Relaxed structures from a DFT study of these cases:
- interstitial N in HfSi (Pnma)
- interstitial N next to a vacancy of Hf in HfSi (Pnma)
- off-center N on Si's site in HfSi (Pnma)

They can include metastable forms and reference structures, such as a clean host or a free molecule. Learned potentials proposed many of the starting structures, and made any amorphous part.

A periodic cell (Hf96NSi96), relaxed in r2SCAN:
193
Lattice="0 -11.3118 10.4534 0 11.3118 10.4534 -13.738 0 -10.4534" pbc="T T T"
Hf -12.665 0.942 -8.468
Si -13.446 -2.832 -5.949
Hf -11.52 -0.937 -5.873
Si -13.479 0.935 -5.9
Hf -11.516 2.805 -5.909
Si -7.158 -0.949 -4.501
Hf -9.081 0.934 -4.534
Hf -12.538 -6.605 -3.272
Si -10.598 -4.72 -3.336
Hf -12.532 -2.839 -3.263
Si -10.603 -0.946 -3.333
Hf -12.539 0.94 -3.259
Hf -5.67 0.943 -3.272
Si -10.604 2.827 -3.347
Hf -12.53 4.722 -3.269
Hf -8.079 -0.946 -1.955
Hf -8.081 2.831 -1.958
Si -10.012 -2.835 -1.88
Si -10.014 0.943 -1.877
Si -10.014 4.721 -1.886
Hf -11.531 -8.556 -0.661
Si -13.451 -6.605 -0.723
Hf -11.509 -4.731 -0.656
Si -13.441 -2.838 -0.719
Si -6.579 -2.833 -0.726
Hf -11.511 -0.948 -0.655
Hf -4.646 -0.946 -0.659
Si -13.443 0.942 -0.721
Si -6.582 0.943 -0.729
Hf -11.511 2.833 -0.66
Hf -4.647 2.832 -0.659
Si -13.437 4.728 -0.722
Hf -11.504 6.623 -0.651
Si -13.422 8.516 -0.717
Hf -9.09 -6.628 0.667
Si -7.167 -4.719 0.726
Hf -9.099 -2.839 0.66
Si -7.169 -0.947 0.725
Si -0.329 -0.935 0.727
Hf -9.099 0.941 0.657
Hf -2.282 0.942 0.656
Si -7.168 2.83 0.723
Hf -9.098 4.72 0.656
Si -7.161 6.598 0.725
Si -10.574 -8.53 1.918
Si -10.598 -4.731 1.889
Si -3.728 -4.712 1.887
Si -3.743 -0.951 1.891
Si -10.6 -0.948 1.884
Si -10.6 2.831 1.88
Si -3.742 2.832 1.891
Si -10.596 6.607 1.89
Hf -12.522 -6.638 1.956
Hf -5.654 -6.59 1.959
Hf -12.531 -2.839 1.96
Hf -5.669 -2.833 1.955
Hf -12.531 0.942 1.954
Hf -5.669 0.942 1.951
Hf -12.532 4.721 1.959
Hf -5.666 4.714 1.954
Hf -12.532 8.513 1.968
Si -10.544 10.321 1.996
Hf -8.077 -8.501 3.241
Si -10.006 -6.596 3.348
Hf -8.075 -4.712 3.269
Si -10.012 -2.831 3.34
Si -3.148 -2.834 3.341
Hf -1.232 -0.953 3.287
Hf -8.077 -0.944 3.268
Si -10.012 0.943 3.326
Si -3.154 0.941 3.342
Hf -8.076 2.831 3.267
Hf -1.23 2.832 3.284
Si -10.01 4.718 3.335
Si -3.143 4.715 3.341
Hf -8.067 6.595 3.268
Si -9.963 -10.389 3.445
Si -9.996 8.466 3.367
Si -13.441 -6.601 4.499
Si -6.581 -6.6 4.496
Si -13.441 -2.828 4.502
Si -6.577 -2.829 4.499
Si -13.444 0.943 4.495
Si -6.571 0.942 4.492
Si -13.445 4.714 4.499
Si -6.571 4.712 4.499
Si -6.568 8.478 4.504
Hf -4.642 -8.48 4.562
Hf -11.51 -4.712 4.577
Hf -4.645 -4.715 4.57
Hf -11.511 -0.938 4.566
Hf -4.643 -0.947 4.573
Hf -11.513 2.828 4.558
Hf -4.64 2.83 4.573
Hf -11.513 6.597 4.574
Hf -4.637 6.596 4.572
Si -7.168 -8.482 5.946
Hf -9.101 -6.596 5.89
Hf -2.233 -6.6 5.882
Hf -9.098 -2.825 5.887
Hf -2.232 -2.837 5.883
Hf -9.096 0.94 5.857
Hf -2.233 0.943 5.89
Hf -9.093 4.716 5.878
Hf -2.225 4.721 5.884
Hf -9.093 8.481 5.898
Si -7.168 -4.711 5.954
Si -0.297 -4.717 5.955
Si -0.305 -0.956 5.974
Si -7.161 -0.94 5.955
Si -7.16 2.825 5.952
Si -0.298 2.837 5.967
Si -7.16 6.595 5.955
Si -0.291 6.604 5.956
Si -3.745 -8.481 7.104
Si -10.599 -4.701 7.121
Si -3.733 -4.716 7.111
Si -10.596 -0.945 7.101
Si -3.721 -0.949 7.116
Si -10.591 2.84 7.079
Si -3.717 2.835 7.115
Si -3.725 6.601 7.113
Si -3.742 10.367 7.107
Hf -5.672 -6.595 7.179
Hf -12.534 -2.813 7.187
Hf -5.658 -2.83 7.179
Hf -12.526 0.948 7.194
Hf -5.637 0.943 7.165
Hf -5.654 4.715 7.179
Hf -5.664 8.478 7.185
Hf -1.237 -8.461 8.474
Hf -8.082 -4.701 8.5
Hf -1.207 -4.717 8.499
Hf -8.054 -0.941 8.508
Hf -1.203 -0.948 8.507
Si -9.95 0.953 8.451
Hf -8.053 2.828 8.501
Hf -1.199 2.834 8.504
Hf -8.077 6.591 8.498
Hf -1.195 6.614 8.501
Si -3.158 -10.368 8.556
Si -3.155 -6.594 8.562
Si -10.023 -2.793 8.587
Si -3.132 -2.839 8.565
Si -3.125 0.944 8.565
Si -10.011 4.696 8.574
Si -3.125 4.727 8.565
Si -3.149 8.481 8.565
Si -6.58 -6.595 9.723
Si -6.557 -2.835 9.721
Si -13.584 0.946 9.681
Si -6.505 0.943 9.699
Si -6.56 4.721 9.72
Hf -4.639 -4.715 9.798
Hf -4.607 -0.955 9.794
Hf -4.608 2.843 9.792
Hf -4.637 6.6 9.798
Hf -11.492 -0.797 9.859
Hf -2.238 -6.599 11.107
Hf -9.078 -2.807 11.119
Hf -2.222 -2.838 11.114
Hf -8.952 0.933 11.063
Hf -2.223 0.942 11.113
Hf -2.22 4.724 11.113
Hf -2.234 8.483 11.108
Si -0.332 -8.487 11.172
Si -0.288 -4.728 11.188
Si -7.093 -0.972 11.172
Si -0.291 -0.949 11.185
N -11 1.16 11.207
Si -7.101 2.846 11.161
Si -0.29 2.833 11.182
Si -0.287 6.615 11.184
Si -3.725 -4.717 12.343
Si -3.716 -0.949 12.343
Si -3.717 2.834 12.34
Hf -5.649 -2.845 12.415
Hf -5.641 0.942 12.409
Hf -1.204 -4.717 13.727
Hf -8.047 -0.942 13.714
Hf -1.203 -0.945 13.726
Hf -1.204 2.83 13.723
Hf -1.207 6.602 13.723
Si -3.133 -2.832 13.796
Si -3.136 0.943 13.791
Si -3.137 4.716 13.793
Hf -4.638 -0.947 15.018
Si -6.564 0.944 14.957
Hf -2.228 -2.825 16.338
Hf -2.235 0.944 16.335
Si -0.296 -0.935 16.406
Si -0.298 2.826 16.401
Hf -1.232 -0.96 18.933

A periodic cell (Hf95NSi96), relaxed in r2SCAN:
192
Lattice="0 -11.3118 10.4534 0 11.3118 10.4534 -13.738 0 -10.4534" pbc="T T T"
Si -13.457 -2.782 -5.973
Hf -11.494 -0.941 -5.863
Si -13.365 0.943 -5.868
Hf -11.494 2.827 -5.863
Hf -9.081 0.943 -4.566
Si -7.155 -0.945 -4.504
Hf -12.531 -6.593 -3.274
Si -10.598 -4.708 -3.345
Hf -12.531 -2.822 -3.271
Si -10.595 -0.935 -3.333
Hf -5.661 0.943 -3.275
Si -10.595 2.821 -3.333
Hf -12.531 4.707 -3.271
Hf -12.54 0.943 -3.216
Hf -8.076 -0.947 -1.959
Hf -8.076 2.832 -1.959
Si -10.011 -2.831 -1.884
Si -10.005 0.943 -1.875
Si -10.011 4.716 -1.884
Hf -11.488 -8.482 -0.672
Si -13.452 -6.631 -0.712
Hf -11.514 -4.726 -0.659
Si -13.445 -2.836 -0.722
Si -6.58 -2.833 -0.725
Hf -11.512 -0.946 -0.652
Hf -4.663 -0.95 -0.67
Si -13.449 0.943 -0.699
Si -6.588 0.943 -0.728
Hf -11.512 2.832 -0.652
Hf -4.663 2.835 -0.67
Si -13.445 4.722 -0.722
Hf -11.514 6.611 -0.659
Si -13.452 8.517 -0.712
Hf -2.334 0.943 0.622
Hf -9.094 -6.615 0.663
Si -7.168 -4.717 0.728
Hf -9.102 -2.835 0.659
Si -7.177 -0.949 0.723
Hf -9.102 0.943 0.663
Si -7.177 2.835 0.723
Hf -9.102 4.721 0.659
Si -7.168 6.603 0.728
Si -0.089 -0.679 0.826
N -0.509 0.943 1.781
Si -10.683 -8.563 1.903
Hf -12.531 -6.64 1.94
Si -10.597 -4.733 1.883
Si -3.701 -4.673 1.871
Si -10.603 -0.95 1.889
Si -3.751 -0.922 1.887
Si -10.603 2.835 1.889
Si -3.751 2.807 1.887
Si -10.597 6.618 1.883
Hf -12.531 8.525 1.94
Si -10.683 10.448 1.903
Hf -5.647 -6.585 1.952
Hf -12.532 -2.851 1.952
Hf -5.664 -2.824 1.958
Hf -12.531 0.943 1.957
Hf -5.714 0.943 1.956
Hf -12.532 4.736 1.952
Hf -5.664 4.709 1.958
Si -10.021 -10.369 3.346
Hf -8.053 -8.49 3.27
Si -10.008 -6.629 3.309
Hf -8.077 -4.722 3.27
Si -10.017 -2.843 3.337
Si -3.12 -2.789 3.335
Hf -8.083 -0.949 3.273
Hf -1.202 -0.793 3.261
Si -10.016 0.943 3.34
Hf -1.202 2.679 3.261
Hf -8.083 2.835 3.273
Si -10.017 4.728 3.337
Si -3.12 4.675 3.335
Hf -8.077 6.607 3.27
Si -10.008 8.514 3.309
Si -3.268 0.943 3.381
Si -13.457 -6.645 4.48
Si -6.564 -6.596 4.496
Si -13.442 -2.843 4.5
Si -6.586 -2.836 4.501
Si -13.452 0.943 4.485
Si -6.591 0.943 4.508
Si -13.442 4.729 4.5
Si -6.586 4.721 4.501
Si -6.564 8.481 4.496
Hf -4.63 -8.475 4.565
Hf -11.514 -4.744 4.561
Hf -4.632 -4.699 4.564
Hf -11.514 -0.951 4.565
Hf -4.667 -0.961 4.588
Hf -11.514 2.836 4.565
Hf -4.667 2.846 4.588
Hf -11.514 6.63 4.561
Hf -4.632 6.584 4.564
Si -7.155 -8.481 5.949
Hf -9.1 -6.607 5.874
Hf -2.223 -6.584 5.883
Si -0.29 -4.694 5.949
Hf -9.099 -2.84 5.878
Hf -2.226 -2.81 5.89
Hf -9.097 0.943 5.879
Hf -2.23 0.943 5.892
Hf -9.099 4.725 5.878
Hf -2.226 4.695 5.89
Si -0.29 6.579 5.949
Hf -9.1 8.492 5.874
Si -7.164 -4.719 5.952
Si -7.173 -0.948 5.957
Si -0.29 -0.928 5.987
Si -7.173 2.833 5.957
Si -0.29 2.813 5.987
Si -7.164 6.604 5.952
Si -3.726 -8.472 7.104
Si -10.598 -4.718 7.109
Si -3.725 -4.71 7.114
Si -10.587 -0.95 7.108
Si -3.734 -0.94 7.122
Hf -12.497 0.943 7.103
Si -10.587 2.835 7.108
Si -3.734 2.826 7.122
Si -3.725 6.595 7.114
Si -3.726 10.358 7.104
Hf -5.66 -6.594 7.184
Hf -12.531 -2.834 7.18
Hf -5.664 -2.831 7.185
Hf -5.668 0.943 7.186
Hf -5.664 4.716 7.185
Hf -5.66 8.479 7.184
Si -3.175 -10.369 8.523
Hf -1.215 -8.509 8.53
Hf -8.075 -4.715 8.497
Hf -1.203 -4.717 8.496
Hf -8.069 -0.946 8.5
Hf -1.214 -0.94 8.518
Hf -8.069 2.831 8.5
Hf -1.214 2.825 8.518
Hf -8.075 6.6 8.497
Hf -1.203 6.602 8.496
Si -3.133 -6.6 8.576
Si -10.003 -2.832 8.565
Si -3.139 -2.832 8.57
Si -9.99 0.943 8.563
Si -3.146 0.943 8.579
Si -10.003 4.717 8.565
Si -3.139 4.718 8.57
Si -3.133 8.485 8.576
Si -13.348 0.943 9.548
Si -6.58 -6.594 9.728
Si -6.573 -2.831 9.73
Si -6.57 0.943 9.733
Si -6.573 4.716 9.73
Hf -4.641 -4.72 9.797
Hf -11.488 -0.944 9.782
Hf -4.639 -0.947 9.8
Hf -4.639 2.832 9.8
Hf -4.641 6.605 9.797
Hf -2.171 -6.702 11.114
Hf -9.094 -2.812 11.116
Hf -2.221 -2.849 11.111
Hf -9.073 0.943 11.108
Hf -2.224 0.943 11.119
Hf -2.221 4.734 11.111
Hf -2.171 8.587 11.114
Si -0.294 -4.749 11.174
Si -0.294 -0.953 11.191
Si -7.155 -0.945 11.187
Si -7.155 2.831 11.187
Si -0.294 2.838 11.191
Si -0.294 6.635 11.174
Si -0.089 -8.747 11.28
Si -3.701 -4.753 12.325
Si -3.719 -0.952 12.34
Si -3.719 2.838 12.34
Hf -5.647 -2.842 12.406
Hf -5.656 0.943 12.408
Hf -1.2 -4.743 13.726
Hf -1.207 -0.953 13.728
Hf -8.053 -0.936 13.724
Hf -1.207 2.839 13.728
Hf -1.2 6.628 13.726
Si -3.133 -2.849 13.787
Si -3.138 0.943 13.79
Si -3.133 4.735 13.787
Hf -4.63 -0.951 15.018
Si -6.554 0.943 14.952
Hf -2.223 -2.842 16.337
Hf -2.232 0.943 16.326
Si -0.3 -0.948 16.414
Si -0.3 2.833 16.414
Hf -1.215 -0.917 18.983

A periodic cell (Hf95NSi96), relaxed in r2SCAN:
192
Lattice="0 -11.3118 10.4534 0 11.3118 10.4534 -13.738 0 -10.4534" pbc="T T T"
Si -13.443 -2.816 -5.959
Si -13.423 0.943 -6.009
Hf -11.504 -0.941 -5.858
Hf -11.504 2.826 -5.858
Si -7.157 -0.949 -4.503
Hf -9.058 0.943 -4.49
Hf -12.544 -6.61 -3.267
Si -10.603 -4.727 -3.33
Hf -12.533 -2.833 -3.267
Si -10.599 -0.944 -3.325
Hf -12.537 0.943 -3.251
Hf -5.667 0.943 -3.268
Si -10.599 2.83 -3.325
Hf -12.533 4.718 -3.267
Si -10.016 -2.845 -1.876
Hf -8.08 -0.951 -1.95
Si -10.017 0.943 -1.859
Hf -8.08 2.836 -1.95
Si -10.016 4.731 -1.876
Si -13.45 -6.652 -0.708
Si -13.439 -2.847 -0.72
Si -6.585 -2.841 -0.722
Hf -11.513 -0.954 -0.651
Hf -4.651 -0.946 -0.662
Si -13.441 0.943 -0.715
Si -6.586 0.943 -0.726
Hf -11.513 2.839 -0.651
Hf -4.651 2.831 -0.662
Si -13.439 4.733 -0.72
Si -13.45 8.537 -0.708
Hf -11.512 -8.618 -0.642
Hf -11.516 -4.754 -0.65
Hf -11.516 6.64 -0.65
Hf -2.28 0.943 0.648
Hf -9.126 -6.696 0.69
Si -7.188 -4.738 0.73
Hf -9.105 -2.847 0.664
Si -7.171 -0.951 0.726
Hf -9.1 0.943 0.666
Si -7.171 2.836 0.726
Hf -9.105 4.733 0.664
Si -7.188 6.624 0.73
Si -0.238 -0.855 0.769
Si -10.807 -8.752 1.941
Si -10.592 -4.752 1.893
Si -3.724 -4.704 1.882
Si -10.6 -0.951 1.887
Si -3.744 -0.948 1.886
Hf -5.67 0.943 1.95
Si -10.6 2.836 1.887
Si -3.744 2.834 1.886
Si -10.592 6.637 1.893
Si -10.807 10.637 1.941
Hf -12.513 -6.647 1.96
Hf -5.652 -6.59 1.96
Hf -12.526 -2.851 1.956
Hf -5.671 -2.837 1.955
Hf -12.529 0.943 1.955
Hf -12.526 4.737 1.956
Hf -5.671 4.722 1.955
Hf -12.513 8.533 1.96
Hf -8.072 -8.504 3.244
Si -10.015 -6.634 3.322
Hf -8.082 -4.72 3.277
Si -10.015 -2.837 3.339
Si -3.144 -2.825 3.337
Hf -8.079 -0.948 3.27
Hf -1.231 -0.935 3.28
Si -10.015 0.943 3.331
Si -3.152 0.943 3.332
Hf -8.079 2.833 3.27
Hf -1.231 2.82 3.28
Si -10.015 4.723 3.339
Si -3.144 4.71 3.337
Hf -8.082 6.605 3.277
Si -10.015 8.519 3.322
Si -9.956 -10.369 3.532
Si -13.443 -6.611 4.494
Si -6.58 -6.601 4.497
Si -13.442 -2.836 4.499
Si -6.578 -2.832 4.5
Si -13.448 0.943 4.49
Si -6.573 0.943 4.493
Si -13.442 4.722 4.499
Si -6.578 4.717 4.5
Si -6.58 8.487 4.497
Hf -4.637 -8.479 4.563
Hf -11.508 -4.725 4.576
Hf -4.642 -4.713 4.569
Hf -11.516 -0.943 4.563
Hf -4.642 -0.946 4.57
Hf -11.516 2.828 4.563
Hf -4.642 2.832 4.57
Hf -11.508 6.61 4.576
Hf -4.642 6.598 4.569
Hf -9.104 -6.596 5.892
Hf -2.231 -6.596 5.881
Hf -9.098 -2.831 5.884
Hf -2.222 -2.821 5.878
Hf -9.095 0.943 5.861
Hf -2.225 0.943 5.89
Hf -9.098 4.716 5.884
Hf -2.222 4.706 5.878
Hf -9.104 8.481 5.892
Si -7.157 -8.477 5.95
Si -7.168 -4.712 5.958
Si -0.293 -4.71 5.952
Si -7.161 -0.941 5.951
Si -0.287 -0.925 5.958
Si -7.161 2.826 5.951
Si -0.287 2.81 5.958
Si -7.168 6.598 5.958
Si -0.293 6.595 5.952
Si -3.741 -8.479 7.104
Si -10.603 -4.7 7.123
Si -3.727 -4.711 7.111
Si -10.596 -0.947 7.094
Si -3.718 -0.945 7.113
Si -10.596 2.832 7.094
Si -3.718 2.83 7.113
Si -3.727 6.596 7.111
Si -3.741 10.365 7.104
Hf -5.668 -6.591 7.186
Hf -12.544 -2.816 7.186
Hf -5.658 -2.829 7.182
Hf -12.536 0.943 7.181
Hf -5.64 0.943 7.167
Hf -5.658 4.714 7.182
Hf -5.668 8.476 7.186
Hf -1.238 -8.475 8.472
Hf -8.087 -4.694 8.506
Hf -1.199 -4.727 8.501
Hf -8.055 -0.938 8.504
Hf -1.2 -0.948 8.508
Si -9.946 0.943 8.473
Hf -8.055 2.823 8.504
Hf -1.2 2.833 8.508
Hf -8.087 6.579 8.506
Hf -1.199 6.613 8.501
Si -3.159 -10.369 8.554
Si -3.151 -6.594 8.564
Si -10.024 -2.788 8.587
Si -3.128 -2.838 8.564
Si -3.125 0.943 8.566
Si -10.024 4.674 8.587
Si -3.128 4.723 8.564
Si -3.151 8.479 8.564
Si -6.585 -6.585 9.732
Si -6.572 -2.826 9.727
Si -13.557 0.943 9.685
Si -6.515 0.943 9.704
Si -6.572 4.712 9.727
Hf -4.644 -4.71 9.798
Hf -4.612 -0.954 9.793
Hf -11.512 -0.808 9.811
Hf -4.612 2.839 9.793
Hf -4.644 6.595 9.798
Hf -2.224 -6.619 11.1
Hf -2.219 -2.843 11.112
Hf -9.126 -2.731 11.143
Hf -8.968 0.943 11.078
Hf -2.22 0.943 11.112
Hf -2.219 4.728 11.112
Hf -2.224 8.505 11.1
Si -0.238 -8.572 11.223
Si -0.287 -4.744 11.183
Si -7.107 -0.953 11.171
Si -0.287 -0.953 11.185
Si -7.107 2.838 11.171
Si -0.287 2.838 11.185
Si -0.287 6.629 11.183
N -11.087 0.943 11.391
Si -3.724 -4.723 12.335
Si -3.714 -0.949 12.34
Si -3.714 2.835 12.34
Hf -5.652 -2.836 12.414
Hf -5.639 0.943 12.41
Hf -1.205 -4.727 13.723
Hf -1.203 -0.95 13.723
Hf -8.072 -0.923 13.698
Hf -1.203 2.836 13.723
Hf -1.205 6.612 13.723
Si -3.135 -2.837 13.791
Si -3.134 0.943 13.788
Si -3.135 4.722 13.791
Hf -4.637 -0.947 15.016
Si -6.563 0.943 14.959
Hf -2.231 -2.831 16.334
Hf -2.239 0.943 16.329
Si -0.302 -0.94 16.398
Si -0.302 2.826 16.398
Hf -1.238 -0.952 18.926

A periodic cell (Hf96NSi95), relaxed in r2SCAN:
192
Lattice="0 -11.3118 10.4534 0 11.3118 10.4534 -13.738 0 -10.4534" pbc="T T T"
N -13.199 0.943 -6.775
Hf -11.684 -0.738 -5.954
Hf -11.684 2.623 -5.954
Si -13.459 -2.775 -5.934
Si -13.459 4.66 -5.934
Hf -9.132 0.943 -4.596
Si -7.173 -0.935 -4.505
Si -10.635 -0.938 -3.378
Si -10.635 2.824 -3.378
Hf -12.528 -6.593 -3.278
Si -10.602 -4.701 -3.347
Hf -12.547 -2.824 -3.265
Hf -5.665 0.943 -3.27
Hf -12.547 4.709 -3.265
Hf -12.563 0.943 -3.206
Hf -8.085 -0.934 -1.963
Hf -8.085 2.819 -1.963
Si -10.016 -2.815 -1.893
Si -10.026 0.943 -1.901
Si -10.016 4.701 -1.893
Hf -11.496 -8.471 -0.7
Si -13.44 -6.598 -0.735
Hf -11.509 -4.71 -0.659
Si -13.449 -2.831 -0.718
Si -6.574 -2.816 -0.725
Hf -11.52 -0.939 -0.661
Si -13.465 0.943 -0.699
Si -6.575 0.943 -0.728
Hf -11.52 2.824 -0.661
Si -13.449 4.716 -0.718
Hf -11.509 6.595 -0.659
Si -13.44 8.484 -0.735
Hf -4.631 -0.936 -0.647
Hf -4.631 2.821 -0.647
Hf -2.222 0.943 0.64
Hf -9.093 -6.587 0.656
Si -7.161 -4.7 0.733
Hf -9.102 -2.827 0.658
Si -7.164 -0.938 0.729
Si -0.282 -0.929 0.703
Hf -9.102 0.943 0.653
Si -7.164 2.823 0.729
Hf -9.102 4.713 0.658
Si -7.161 6.586 0.733
Hf -12.433 -10.369 1.794
Si -10.567 -8.483 1.855
Hf -12.53 -6.621 1.947
Si -10.602 -4.727 1.892
Si -3.719 -4.693 1.901
Si -10.602 -0.945 1.883
Si -3.692 -0.928 1.907
Si -10.602 2.83 1.883
Si -3.692 2.814 1.907
Si -10.602 6.612 1.892
Hf -12.53 8.506 1.947
Si -10.567 10.368 1.855
Hf -5.66 -6.587 1.959
Hf -12.532 -2.838 1.957
Hf -5.65 -2.814 1.962
Hf -12.533 0.943 1.958
Hf -5.65 0.943 1.958
Hf -12.532 4.723 1.957
Hf -5.65 4.699 1.962
Si -9.944 -10.369 3.288
Hf -8.056 -8.472 3.261
Hf -8.087 -4.726 3.273
Si -10.017 -2.841 3.34
Si -3.089 -2.783 3.349
Hf -8.077 -0.944 3.268
Hf -1.036 -0.735 3.327
Si -10.013 0.943 3.333
Hf -1.036 2.62 3.327
Hf -8.077 2.829 3.268
Si -10.017 4.726 3.34
Si -3.089 4.669 3.349
Hf -8.087 6.611 3.273
Si -10.049 -6.647 3.362
Si -3.116 0.943 3.383
Si -10.049 8.532 3.362
Si -6.566 -6.592 4.504
Si -13.446 -2.841 4.501
Si -6.577 -2.83 4.496
Si -13.447 0.943 4.492
Si -6.574 0.943 4.495
Si -13.446 4.726 4.501
Si -6.577 4.715 4.496
Si -6.566 8.477 4.504
Hf -4.642 -8.48 4.571
Hf -11.526 -4.746 4.568
Hf -4.635 -4.697 4.571
Hf -11.513 -0.948 4.562
Hf -4.641 -0.944 4.582
Hf -11.513 2.834 4.562
Hf -4.641 2.829 4.582
Hf -11.526 6.631 4.568
Hf -4.635 6.582 4.571
Si -7.173 -8.491 5.948
Hf -9.1 -6.613 5.882
Hf -2.229 -6.593 5.888
Hf -9.097 -2.839 5.879
Hf -2.225 -2.815 5.904
Hf -9.095 0.943 5.872
Hf -2.28 0.943 5.946
Hf -9.097 4.724 5.879
Hf -2.225 4.701 5.904
Hf -9.1 8.499 5.882
Si -7.167 -4.72 5.952
Si -0.298 -4.706 5.955
Si -7.165 -0.946 5.951
Si -0.31 -0.879 5.981
Si -7.165 2.831 5.951
Si -0.31 2.765 5.981
Si -7.167 6.606 5.952
Si -0.298 6.592 5.955
Si -3.731 -8.483 7.114
Si -10.602 -4.726 7.106
Si -3.733 -4.713 7.116
Si -10.59 -0.949 7.097
Si -3.747 -0.949 7.131
Hf -12.516 0.943 7.146
Si -10.59 2.834 7.097
Si -3.747 2.834 7.131
Si -3.733 6.598 7.116
Si -3.731 10.369 7.114
Hf -5.667 -6.603 7.184
Hf -12.528 -2.834 7.175
Hf -5.671 -2.835 7.184
Hf -5.673 0.943 7.19
Hf -5.671 4.721 7.184
Hf -5.667 8.488 7.184
Hf -1.209 -8.477 8.484
Hf -8.076 -4.73 8.496
Hf -1.208 -4.71 8.501
Hf -8.073 -0.949 8.493
Hf -1.231 -0.949 8.535
Si -10.002 0.943 8.541
Hf -8.073 2.834 8.493
Hf -1.231 2.834 8.535
Hf -8.076 6.615 8.496
Hf -1.208 6.596 8.501
Si -3.137 -10.369 8.559
Si -3.141 -6.598 8.57
Si -10.001 -2.842 8.557
Si -3.15 -2.836 8.579
Si -3.162 0.943 8.588
Si -10.001 4.727 8.557
Si -3.15 4.721 8.579
Si -3.141 8.484 8.57
Si -13.439 0.943 9.648
Si -6.574 -6.61 9.729
Si -6.576 -2.841 9.727
Si -6.572 0.943 9.725
Si -6.576 4.726 9.727
Hf -4.638 -4.726 9.808
Hf -11.496 -0.955 9.753
Hf -4.647 -0.952 9.808
Hf -4.647 2.837 9.808
Hf -4.638 6.611 9.808
Hf -2.217 -6.614 11.117
Hf -9.093 -2.84 11.11
Hf -2.232 -2.84 11.122
Hf -9.069 0.943 11.069
Hf -2.238 0.943 11.128
Hf -2.232 4.726 11.122
Hf -2.217 8.5 11.117
Si -0.282 -8.498 11.157
Si -0.294 -4.724 11.187
Si -7.156 -0.952 11.176
Si -0.3 -0.948 11.195
Si -7.156 2.837 11.176
Si -0.3 2.833 11.195
Si -0.294 6.609 11.187
Si -3.731 -0.949 12.349
Si -3.731 2.835 12.349
Si -3.719 -4.734 12.354
Hf -5.66 -2.839 12.412
Hf -5.664 0.943 12.407
Hf -1.197 -4.741 13.732
Hf -8.056 -0.955 13.715
Hf -1.211 -0.949 13.73
Hf -1.211 2.835 13.73
Hf -1.197 6.627 13.732
Si -3.137 -2.843 13.798
Si -3.144 0.943 13.797
Si -3.137 4.728 13.798
Hf -4.642 -0.947 15.025
Si -6.569 0.943 14.952
Hf -2.229 -2.833 16.341
Hf -2.229 0.943 16.335
Si -0.294 -0.946 16.4
Si -0.294 2.832 16.4
Hf -1.209 -0.95 18.937
